Simulation summary

| Formula | System | Method | Remark | Result |
|---|---|---|---|---|
| iridium replacing one silicon atom 0.5 Å beneath the C54-phase TiSi2(131) surface terminated by silicon and titanium | c > b > a cell setting, Ir does not stay on the site when relaxed | rev-vdW-DF2 | this method missed its lab check on pure metals; metastable, as a structure with a displaced host atom lies lower | formation energy of substitutional Ir on the Si site (referenced to the elemental solids) -0.13 eV; solute segregation energy (zero at the corresponding site 4.6 Å deep, negative where this site is more stable) -1.13 eV |
| one S_N substitutional defect at 4.3 Å depth under the TiN(100) surface | - | r2SCAN+rVV10 on rescaled rev-vdW-DF2 geometries | the same calculation in rev-vdW-DF2 missed its lab check on pure metals | substitution energy (S taken from gaseous H2S minus H2, N returned to gaseous NH3 minus 3/2 H2) 2.74 eV |
| ScSi(010) slab with one Ag atom substituted at the Si site 2.1 Å below its Sc-terminated surface | cell axes ordered c < a < b | BEEF-vdW on rescaled rev-vdW-DF2 geometries | the same calculation in rev-vdW-DF2 missed its lab check on pure metals | formation energy of substitutional Ag on the Si site (referenced to the elemental solids) 1.78 eV; solute segregation energy (zero at the corresponding site 5.4 Å deep, negative where this site is more stable) -0.20 eV |
| Ir(100) slab with a single Nb-for-Ir substitution at 3.8 Å depth | - | RPBE on rescaled rev-vdW-DF2 geometries | the same calculation in rev-vdW-DF2 missed its lab check on pure metals; the real surface reconstructs, unlike this one | formation energy of substitutional Nb on the Ir site (referenced to the elemental solids) -1.72 eV |
| ZrSi2(021) slab with one H atom substituted at the Zr site 1.1 Å below its Si-terminated surface | axes c < a < b, H sits at the side of the vacancy, whose formation is included | rev-vdW-DF2 | this method missed its lab check on pure metals; metastable, as the impurity lies lower away from the site | H-for-Zr substitution energy vs. ½ H2(g) and bulk Zr 3.94 eV; solute segregation energy (zero at the corresponding site 4.6 Å deep, negative where this site is more stable) -0.53 eV |
| Be substituting for Ru in amorphous Ru50Zr50 | site average | PBEsol on r2SCAN geometries | not checked against measurements; a learned potential made the glass | substitutional energy with respect to bulk beryllium and bulk ruthenium 0.30 eV |
| Pd_Co defect 0.1 Å beneath the Co/Si-terminated (100) surface of CoSi | - | RPBE on rescaled rev-vdW-DF2 geometries | the same calculation in rev-vdW-DF2 missed its lab check on pure metals; the clean slab may be magnetic | energy to replace one cobalt atom with palladium, using solid palladium and ferromagnetic solid cobalt as reservoirs -0.61 eV |
| H substituted for one Mo atom 4.6 Å beneath the Mo/Si-terminated tetragonal MoSi2(110) surface | H at the vacancy edge, cost of creating the vacancy included | rev-vdW-DF2 | this method missed its lab check on pure metals | H-for-Mo substitution energy vs. ½ H2(g) and bulk Mo 4.13 eV |
| K substituting for Ti in amorphous TiN | site average | r²SCAN | not checked against measurements; a learned potential made the glass | substitutional energy with respect to bulk potassium and bulk titanium 4.07 eV |
| single Pd impurity on a subsurface Co site 4.0 Å deep in ferromagnetic Co(0001) | - | RPBE on rescaled rev-vdW-DF2 geometries | the same calculation in rev-vdW-DF2 missed its lab check on pure metals | energy to replace one cobalt atom with palladium, using solid palladium and ferromagnetic solid cobalt as reservoirs 0.33 eV |
| La on Zr's site in amorphous ZrB2 | mean over sites | RPBE on r2SCAN geometries | not checked against measurements; a learned potential made the glass | substitutional energy with respect to bulk lanthanum and bulk zirconium 1.90 eV |
| Bi substituting for Ti in amorphous Ti47N33O20 | site average | r²SCAN | not checked against measurements; a learned potential made the glass | substitutional energy with respect to bulk bismuth and bulk titanium 6.75 eV |
| Ru in place of one Al atom in the top plane of the Al/Ru-terminated RuAl(110) surface | - | rev-vdW-DF2 | this method missed its lab check on pure metals | formation energy of substitutional Ru on the Al site (referenced to the elemental solids) 2.15 eV |
| Rh substituting for one Ti atom at a depth of 3.8 Å in Si/Ti-terminated Ti5Si3(0001) | - | r2SCAN+rVV10 on rescaled rev-vdW-DF2 geometries | the same calculation in rev-vdW-DF2 missed its lab check on pure metals; the slab may have a lower magnetic state | formation energy of substitutional Rh on the Ti site (referenced to the elemental solids) -0.19 eV |
| Rh substituting for one Si atom at a depth of 4.9 Å in Ni/Si-terminated NiSi(111) | axis convention b < a < c | BEEF-vdW on rescaled rev-vdW-DF2 geometries | the same calculation in rev-vdW-DF2 missed its lab check on pure metals | formation energy of substitutional Rh on the Si site (referenced to the elemental solids) 1.43 eV |
| Pd substituting for one W atom in the first layer of the W(110) surface | - | r2SCAN+rVV10 on rescaled rev-vdW-DF2 geometries | the same calculation in rev-vdW-DF2 missed its lab check on pure metals | formation energy of substitutional Pd on the W site (referenced to the elemental solids) -0.19 eV; solute segregation energy (zero at the corresponding site 4.4 Å deep, negative where this site is more stable) -1.59 eV |
| Bi substituting for Ni in amorphous Ni50Ta50 | site average | r²SCAN | not checked against measurements; a learned potential made the glass; only 2 sites gave a value | substitutional energy with respect to bulk bismuth and bulk nickel 2.56 eV |
| Nb substituting for Ta in amorphous Ta50N32O18 | site average | PBEsol on r2SCAN geometries | not checked against measurements; a learned potential made the glass | substitutional energy with respect to bulk niobium and bulk tantalum -0.12 eV |
| Si substituting for Ta in amorphous TaB2 | site average | RPBE on r2SCAN geometries | not checked against measurements; a learned potential made the glass | substitutional energy with respect to bulk silicon and bulk tantalum 2.89 eV |
| TaSi2(10-12) slab with one Pd atom substituted at the Ta site 3.3 Å below its Si-terminated surface | - | r2SCAN+rVV10 on rescaled rev-vdW-DF2 geometries | the same calculation in rev-vdW-DF2 missed its lab check on pure metals | formation energy of substitutional Pd on the Ta site (referenced to the elemental solids) 1.61 eV; solute segregation energy (zero at the corresponding site 4.2 Å deep, negative where this site is more stable) -0.48 eV |
| Mg on Ru's site in amorphous Ru70Ta30 | mean over sites | RPBE on r2SCAN geometries | not checked against measurements; a learned potential made the glass | substitutional energy with respect to bulk magnesium and bulk ruthenium 0.72 eV |
| one Pt dopant atom occupying a lattice site in the surface plane of FM Ni(100) | - | rev-vdW-DF2 | this method missed its lab check on pure metals | energy to replace one nickel atom with platinum, using solid platinum and ferromagnetic solid nickel as reservoirs -0.41 eV; solute segregation energy (zero at the corresponding site 5.2 Å deep, negative where this site is more stable) -0.28 eV |
| C in place of one Ti atom 0.8 Å below the Si/Ti-terminated TiSi(210) surface | axes b < c < a, C relaxes off the site | BEEF-vdW on rescaled rev-vdW-DF2 geometries | the same calculation in rev-vdW-DF2 missed its lab check on pure metals; run without spin, though it may be magnetic; metastable, as the impurity lies lower away from the site | energy cost of replacing one titanium atom by carbon, relative to gaseous CH4 less 2 H2 and to solid titanium 5.12 eV; solute segregation energy (zero at the corresponding site 5.1 Å deep, negative where this site is more stable) -0.63 eV |
| Mo(100) slab with a single H-for-Mo substitution at 4.6 Å depth | H at the vacancy edge, cost of creating the vacancy included | rev-vdW-DF2 | this method missed its lab check on pure metals | H-for-Mo substitution energy vs. ½ H2(g) and bulk Mo 2.91 eV |
| Pt in place of one N atom 0.8 Å below the N-terminated ε-TaN(10-11) surface | Pt relaxes off the site | rev-vdW-DF2 | this method missed its lab check on pure metals | energy to substitute Pt for N, with Pt from Pt(s) and N released as gaseous NH3 minus 3/2 H2 1.18 eV; solute segregation energy (zero at the corresponding site 4.8 Å deep, negative where this site is more stable) -5.71 eV |
| Li substituting for Ru in amorphous Ru70Ta30 | site average | RPBE on r2SCAN geometries | not checked against measurements; a learned potential made the glass | substitutional energy with respect to bulk lithium and bulk ruthenium 0.52 eV |
| Ge on Ti's site in amorphous Ru50Ti50 | mean over sites | RPBE on r2SCAN geometries | not checked against measurements; a learned potential made the glass; only 1 site gave a value | substitutional energy with respect to bulk germanium and bulk titanium 0.09 eV |